Calculated properties

## Hf3TiSe8 [P-3m1]
LDA results
volume: 22.1 Å³/atom

## HfAu [Pmma]
MACE-MPA-0 (machine-learned potential) results
volume: 19.5 Å³/atom

## LiMgCdScTe4 [C2]
PBEsol results
volume: 33.2 Å³/atom

## Ba2Al2P2N [I4/mmm]
PBEsol results
volume: 23.5 Å³/atom